DFT results

hexagonal Laves phase NbFe2, ε_biax = -1.5% in the (0001) plane | TPSS (remark: doubtful) | DOS within ~0.4 eV of EF 1.146 states/eV per atom | near-EF spin polarization 7.22 % | maximum spin magnetic moment on a single atom 1.375 μ_B
orthorhombic WMoS6 (space group Amm2, orthorhombic) | rVV10 | distance from W to its farthest first-shell neighbor 2.376 Å